DFT results

Compound & Symmetry & Case & Theory & Remark & Result \\
\hline
KPaAs₂O₈ & P3̄m1, trigonal & O monovacancy (VO), 2d (1/3, 2/3, z) with z = 0.01 & r2SCAN with HSE06 band edges & further charges may be stable; The perfect crystal gains by a distortion that a defect or a carrier set off in another calculation, so it is probably unstable at 0 K, and these numbers are for the undistorted form; Its formation energy is below zero at every Fermi level, so either the crystal takes up this defect in bulk, or a competing phase that would limit it isn't listed & transition level above valence band (+2/+1) 1.03 eV; transition level below conduction band (+2/+1) 3.45 eV; transition level above valence band (+1/0) 1.07 eV; transition level below conduction band (+1/0) 3.41 eV \\
MgSrP₃O₂N₅ & P2₁/c, monoclinic & C substitutional on N (CN), Wyckoff 4e, x = 0.32, y = 0.02, z = 0.7 & DD-RSH-CAM & - & transition level above valence band (+1/0) 1.20 eV; transition level below conduction band (+1/0) 5.74 eV; transition level above valence band (0/-1) 3.04 eV; transition level below conduction band (0/-1) 3.90 eV \\